With HSE06 hybrid DFT, we obtain for an O vacancy with added N near the interface of amorphous HfO2 on amorphous InGa3Zn2O8 (0.7 Å into the amorphous InGa3Zn2O8 from interface 1) (remark: one site in one model; a metastable level; the glass itself may hold the carrier; this method missed its lab check) a (0/-1) charge transition level above the a-InGa<sub>3</sub>Zn<sub>2</sub>O<sub>8</sub> VBM of 2.41 eV. Calculations on gaseous MoO(NMe2)2 (name: bis(dimethylamido)oxomolybdenum) with B2GP-PLYP-D3(BJ)//ωB97X-D3(BJ) yield a singlet–triplet electronic energy gap (E<sub>T</sub> − E<sub>S</sub>) of 0.33 eV. With transition-state theory on r²SCAN+rVV10, we obtain for the reaction GeH3Cl(g) → GeH3* + Cl* (dissociative adsorption; the two halves go to facing atoms of two dimer rows) at whichever two nearby dimer atoms give the lowest path (bare Si and bare Si) on clean Si(001)-2×1 (2.36 nm² cell) (remark: this method missed its lab check on barriers; a state with two lone dangling bonds may have a lower, spin-polarized form; the saddle may be that of another motion) a log₁₀ of the rate of crossing the barrier from the gas, per free site, in s⁻¹, at p = 1 Torr and T = 800 °C of 4.3, a log₁₀ of the rate of crossing the barrier from the gas, per free site, in s⁻¹, at p = 1 Torr and T = 1000 °C of 4.0, a log₁₀ of the first-order rate constant for reaction from the adsorbed state, in s⁻¹, at 400 °C of 11.9, a log₁₀ of the first-order rate constant for reaction from the adsorbed state, in s⁻¹, at 600 °C of 12.0, a log₁₀ of the first-order rate constant for reaction from the adsorbed state, in s⁻¹, at 800 °C of 12.0 and a log₁₀ of the first-order rate constant for reaction from the adsorbed state, in s⁻¹, at 1000 °C of 12.0. Calculations on interstitial hydrogen in amorphous indium zinc oxide (In:Zn = 2:1) (168-atom sample no. 3, Fermi level at the conduction band minimum, against ½H2) with DD-PBE0 (remark: a learned potential made the glass; not checked against measurements) yield a defect formation energy at the lowest-energy site, q = +1 of -1.65 eV, an E<sub>form</sub> at the most stable site (q = -1, hydride only for q = -1) of 0.60 eV and a lowest formation energy over all sites for a hydroxyl next to two trapped electrons at charge -1 of -0.56 eV. With HSE06 on r²SCAN geometries, we obtain for an In atom (bonded to 6 O; 3.87 Å from the defect) at interstitial H (charge -1; as H on metal; nearest metals Ga at 1.6 Å, In at 2.5 Å, Ga at 3.0 Å, Ga at 3.2 Å and Ga at 3.5 Å) in indium gallium oxide (amorphous, 1 In per 5 Ga) (remark: such values missed their lab check, which had only other elements; a learned potential made the glass; usually not the lowest form at this charge) a C_Q(¹¹⁵In) of 164 MHz. Calculations on the reaction Si2H6(g) + H* → SiH3* + SiH4(g) (exchange with a surface group; the molecule's Si atom gives one of its own H atoms to the leaving group, and takes the surface's) at a surface Si atom on H-passivated Si(001)-(2×1) with one Ge atom immediately below the reaction site (2.36 nm² cell) with transition-state theory on r²SCAN+rVV10 (remark: not checked against measurements) yield a log₁₀ of the first-order rate constant for reaction from the adsorbed state, in s⁻¹, at 800 °C of 4.0. Calculations on anatase TiO<sub>2</sub>:Be,Ta (1 Be and 2 Ta at Ti sites, 8-formula-unit cell) (lowest arrangement found, stress-free, space group P1) with r²SCAN+rVV10 (remark: not checked against measurements) yield an ECoN(Ti) of 5.9, a maximum displacement of titanium atoms from their ideal sites of 0.10 Å, an average length of the bonds to beryllium of 1.580 Å, a shortest Be bond length of 1.564 Å, an ECoN(Be) of 3 and a maximum displacement of beryllium atoms from their ideal sites of 0.83 Å. Calculations on the reaction O-H* + Ru(EtCp)(dmpd) → O-Ru(dmpd)* + EtCpH (Ru(EtCp)(dmpd) = (2,4-dimethylpentadienyl)(ethylcyclopentadienyl)ruthenium) on a-SiO<sub>2</sub> with an OH site density of 4.1 sites/nm² (1.45 nm² cell, gas at 10 Pa) with transition-state theory on optB88-vdW//r²SCAN+rVV10 (remark: r2SCAN+rVV10 missed its lab check on sticking probabilities; an approximate top, which may be no true saddle; one patch of a glass that a learned potential made; the saddle may be that of another motion; the slab has a lower form; with estimated vibrations) yield a log10 of the site-normalized net reaction rate in s⁻¹ at 150 °C, with competing channels neglected of -8.6, a log10 of the site-normalized net reaction rate in s⁻¹ at 250 °C, with competing channels neglected of -5.3, a log10 of the site-normalized net reaction rate in s⁻¹ at 350 °C, with competing channels neglected of -3.8 and a log10 of the site-normalized net reaction rate in s⁻¹ at 450 °C, with competing channels neglected of -2.8.